Computed values

## zinc-blende GeSi [F-43m], Rh on Si's site, ordered model, neutral, 1 unpaired electron
PBEsol results
remark: rough, as its electronic state depends on the k-points
distance between Rh and its nearest Ge neighbour: 2.36 angstrom
spring constant for stretching between rhodium and the closest germanium atom: 9.5 eV/Å²
rhodium–germanium separation for the 2nd through 4th closest neighboring germanium atoms: 2.37 angstrom
bond-stretching force constant between rhodium and each of its 2nd to 4th closest germanium atoms: 8.4 eV/Å²